Compound & System & Functional & Remark & Result \\
\hline
a-Ga-Zn-O (Ga:Zn = 5:1) containing an H_i defect & simulation cell of 174 atoms, sample ID 2 & r²SCAN & a learned potential made the glass; not checked against measurements; the RPA puts such levels lower in energy & energy below the CB edge at which the formation energies of the most stable +1 site and the most stable -1 site cross (hydride only for charge -1) -0.34 eV; +1/-1 transition level depth below the conduction band edge, from the global-minimum site of each charge state -0.20 eV \\
interstitial H in amorphous In-Ga-Zn oxide (In:Ga:Zn = 1:4:1) & mean over samples & HSE & a learned potential made the glass; not checked against measurements; the RPA puts such levels lower in energy & energy below the CB edge at which the formation energies of the most stable +1 site and the most stable -1 site cross (hydride only for charge -1) -0.49 eV \\
an O vacancy in amorphous In-Zn oxide (In:Zn = 1:3) & 153-atom sample no. 1 & r²SCAN & a learned potential made the glass; not checked against measurements; the RPA puts such levels lower in energy & +2/0 transition level depth below the conduction band edge, from the global-minimum site of each charge state -0.41 eV \\
a-InGaZnO (In:Ga:Zn = 2:2:1) with one O atom replaced by F & 3-site average, replaced O surrounded by 1 In and 2 Ga & HSE & a learned potential made the glass; not checked against measurements; some sites trap no further electrons; some of its traps are shallow in r2SCAN, and may ionise in a larger cell & (+/-) charge transition level below the CBM -0.82 eV \\
Si on B's site beside a vacancy of N in free-standing monolayer h-BN & - & r²SCAN+rVV10 with spin–orbit coupling & the conduction band edge is a weakly bound state; such values missed their lab check & (2+/+) charge transition level below the CBM 6.79 eV; (+/0) charge transition level below the CBM 4.58 eV; (0/-) charge transition level below the CBM 0.95 eV \\
F on O's site in amorphous In-Ga-Zn oxide (In:Ga:Zn = 1:1:2) & at an O site originally bonded to Zn at 1.97 Å, Zn at 2.07 Å, In at 2.13 Å, In at 2.29 Å & DD-PBE0 & a learned potential made the glass; not checked against measurements; one site in one model; the ion has left its site, so it's more like an interstitial near a neutral vacancy; includes a lasting rearrangement of the glass & (+/-) charge transition level below the CBM -0.39 eV \\
O interstitial in low-density amorphous InGaZnO$_4$ (4.75 g/cm³) & mean value over the sites & HISS & a learned potential made the glass; not checked against measurements, and a related check on crystals missed & (0/2-) charge transition level below the CBM 1.44 eV; (0/2-) charge transition level above the VBM 2.01 eV \\
H interstitial in amorphous In-Ga-Zn-O (In:Ga:Zn = 3:2:1) & mean value over the sites & HSE06 (relaxed in HSE06) & a learned potential made the glass; not checked against measurements; the RPA puts such levels lower in energy & position of the (+1/-1) defect level below the bottom of the conduction band (hydride centres only in the -1 state) -0.98 eV \\
an O vacancy in amorphous In-Ga-Zn oxide (In:Ga:Zn = 1:3:6) & 154-atom sample no. 3 & HISS & a learned potential made the glass; not checked against measurements & +2/0 transition level depth below the conduction band edge, from the global-minimum site of each charge state 0.33 eV \\
a-In-Ga-O (In:Ga = 1:2) containing an H_i defect & simulation cell of 180 atoms, sample ID 8 & r²SCAN & a learned potential made the glass; not checked against measurements; the RPA puts such levels lower in energy & energy below the CB edge at which the formation energies of the most stable +1 site and the most stable -1 site cross (hydride only for charge -1) -1.04 eV; +1/-1 transition level depth below the conduction band edge, from the global-minimum site of each charge state -0.60 eV \\
O interstitial in amorphous In-Ga-Zn-O (In:Ga:Zn = 4:1:1) & at a site where it rests at charge 0 as a peroxide ion, with O bonded to Zn at 2.08 Å, In at 2.16 Å, and O bonded to In at 2.18 Å, In at 2.31 Å, Zn at 2.36 Å & HISS & a learned potential made the glass; not checked against measurements, and a related check on crystals missed; a single hole may be bound too weakly; one site in one model & (0/-) charge transition level below the CBM 0.39 eV; (-/2-) charge transition level below the CBM 1.36 eV; (0/-) charge transition level above the VBM 2.71 eV; (-/2-) charge transition level above the VBM 1.74 eV \\
N on O's site in amorphous In-Ga-Zn oxide (In:Ga:Zn = 2:1:3) & at an O site originally bonded to In at 2.10 Å, In at 2.10 Å, Zn at 2.17 Å, In at 2.26 Å & HSE & a learned potential made the glass; not checked against measurements, and a related check on crystals missed; a single hole may be bound too weakly; one site in one model & (+/0) charge transition level below the CBM 0.50 eV; (0/-) charge transition level below the CBM 0.48 eV; (+/0) charge transition level above the VBM 1.75 eV; (0/-) charge transition level above the VBM 1.78 eV \\
N on O's site in amorphous In-Ga oxide (In:Ga = 2:1) & mean over 4 sites with 1 In + 2 Ga around the replaced O & HSE & a learned potential made the glass; not checked against measurements, and a related check on crystals missed; the RPA puts such levels lower in energy & (+/-) charge transition level below the CBM 0.31 eV \\
one N atom replacing one O atom in amorphous In-Zn oxide (In:Zn atomic ratio 1:2) & O site, original bond lengths 1.96 Å (Zn) and 2.22, 2.23, 2.26 Å (In) & r²SCAN & a learned potential made the glass; not checked against measurements, and a related check on crystals missed; the RPA puts such levels lower in energy; one site in one model & (+/-) charge transition level below the CBM 0.68 eV \\
a-InGaZnO (In:Ga:Zn = 5:1:6) with one O atom replaced by Cl & mean value over the sites & HSE & a learned potential made the glass; not checked against measurements; some sites trap no further electrons; some of its traps are shallow in r2SCAN, and may ionise in a larger cell & (+/-) charge transition level below the CBM -0.94 eV \\
O interstitial in amorphous In-Ga-Zn-O (In:Ga:Zn = 3:1:1) & where the defect of charge 0 is a peroxide species, first O coordinated to Ga at 1.89 Å and In at 2.23 Å, second to Zn at 2.03 Å and In at 2.24 Å & DD-PBE0 & a learned potential made the glass; not checked against measurements, and a related check on crystals missed; one site in one model & (0/2-) charge transition level below the CBM 0.79 eV; (0/2-) charge transition level above the VBM 2.29 eV \\